Q: What does SevenNet-0 (machine-learned potential) give for monoclinic Ca$_2$Au$_2$Cu$_3$ in C2/m (uniaxial [001] strain of -2.4%)?
A: The total energy per atom referenced to zero strain is 2.123 meV atom⁻¹ and the σ$_{uniaxial}$ (tensile > 0) is -1.463 GPa.

Q: What does PET-MAD-S 1.6 (machine-learned potential) give for cubic PtSbS in P2$_1$3?
A: The formation energy is -0.5 eV/atom.

Q: What does HSE06 give for cubic Rb$_4$Ta$_3$NbO$_{12}$ in Im$\bar{3}$m?
A: The calculated density is 7.440 g/cc, the mean nearest-neighbour (NN) spacing is 2.179 Å, the unit-cell parameter a is 8.052 Å and the average Rb-site bond length (12 nearest neighbors) is 2.847 Å.

Task: estimate the PBEsol result for tetragonal Co$_4$Ni$_4$N in I4/mmm (uniaxial [001] strain of +1.2%).
Answer: mean transverse normal strain -0.356 %

Task: estimate the QSGW result for rhombohedral BaAl$_2$ZrO$_6$ in R32.
Answer: calculated min. direct gap 5.899 eV

Q: What does HSE06 give for monoclinic Sn$_2$Hg$_3$Se$_2$Te$_3$ in C2/m?
A: The calculated band gap E$_g$ is 0.0 eV.

Q: What does r2SCAN+rVV10 give for trigonal Re$_3$S$_2$Se$_2$Te$_2$ in P3m1 (remark: doubtful: it includes the strain energy of another functional's geometry)?
A: The formation energy is -0.1 eV/atom.

Q: What does LAK give for monoclinic Hf$_2$TaWC$_4$ in C2/m (remark: doubtful: it includes the strain energy of another functional's geometry)?
A: The formation energy is -0.7 eV/atom.

Q: What does GW (G0W0@HSE06) give for monoclinic Pt$_2$Ge$_2$TeSe in P2$_1$ (uniaxial [010] strain of -2%)?
A: The calculated band gap E$_g$ is 1.0 eV.

Task: estimate the r2SCAN+D3(BJ) result for trigonal Al$_6$Se$_5$S in P3m1 ((0001)-plane biaxial strain: -1.5%).
Answer: harmonic average of the effective mass of holes over crystal directions 0.543 m_e, total energy per atom referenced to zero strain 4.555 meV atom⁻¹ and direction-averaged in-plane stress σ$_{ip}$ (positive for tension) -2.019 GPa

Task: estimate the r2SCAN result for tetragonal Ti$_7$Cu in I4/mmm.
Answer: calculated density 5.023 g/cc, mean nearest-neighbour (NN) spacing 2.834 Å, unit-cell parameter a 4.020 Å, lattice constant c 16.31 Å and average Ti-site bond length (8 nearest neighbors) 2.843 Å

Q: What does PBEsol give for cubic V$_6$PdGa in Pm$\bar{3}$ (cell parameters taken from Cr$_6$PdGa)?
A: The density of states within about 0.2 eV of the Fermi energy is 1.598 states/eV per atom.

Q: What does LDA give for trigonal VPt$_3$Se$_6$Te$_2$ in P3m1 (+2% axial strain along [11$\bar{2}$0] at fixed cross-section)?
A: The net magnetic moment μ is 0.1 Bohr magnetons per atom.

Q: What does r2SCAN give for cubic Y$_2$AuMg in Fm$\bar{3}$m ((111)-plane biaxial strain: +1%)?
A: The unit-cell parameter a is 7.371 Å, the calculated density is 6.619 g/cc, the mean nearest-neighbour (NN) spacing is 3.152 Å, the minimum distance from Au to its nearest neighbors is 3.146 Å, the longest Au–neighbour distance in the first coordination sphere is 3.207 Å and the lattice strain Δd/d$_0$ of the (111) planes is -0.640 %.

Task: estimate the HSE12s result for orthorhombic Hf$_2$ZrCrN$_4$ in Pmmm.
Answer: calculated band gap E$_g$ 0.0 eV

Q: What does PET-OMat-S (machine-learned potential) give for cubic Mg$_4$Ti$_4$FeRu$_3$Ni$_4$ in P$\bar{4}$3m?
A: The lowest zone-center optical phonon frequency (negative if imaginary) is 130.9 cm^-1.